DFT results

We ran PBEsol + transition-state theory with r2SCAN vibrations on calcium disilicide (CaSi$_2$) [R$\bar{3}$m] (Si excess of 0.2 at.%) (remark: the same calculation in r2SCAN missed its lab check on diffusion in compounds; a lower path may exist) and found that its in-plane (basal) diffusion activation energy Q of Ca at 300 °C (net atomic transport, not tracer) is 0.85 eV, its log10 D of Ca (D in cm²/s, net transport, not tracer) at 100 °C, perpendicular to the c axis is -16.5, its log10 D of Ca (D in cm²/s, net transport, not tracer) at 300 °C, perpendicular to the c axis is -12.5 and its log10 D of Ca (D in cm²/s, net transport, not tracer) at 400 °C, perpendicular to the c axis is -11.4.

When Al$_4$Ca [I4/mmm] (Ca excess of 0.2 at.%) is calculated with r2SCAN + transition-state theory with r2SCAN vibrations (remark: this method missed its lab check on diffusion in compounds; a lower path may exist), the in-plane (basal) diffusion activation energy Q of Ca at 300 °C (net atomic transport, not tracer) is 1.46 eV, the log10 D of Ca (D in cm²/s, net transport, not tracer) at 100 °C, perpendicular to the c axis is -23.7, the log10 D of Ca (D in cm²/s, net transport, not tracer) at 300 °C, perpendicular to the c axis is -16.8, the log10 D of Ca (D in cm²/s, net transport, not tracer) at 400 °C, perpendicular to the c axis is -14.8, the in-plane (basal) D$_0$ for net mass transport of Ca, non-tracer is 0.0001 cm²/s and the activation volume for net-transport (non-tracer) diffusion of Ca in the basal plane is 0.68 atomic volumes.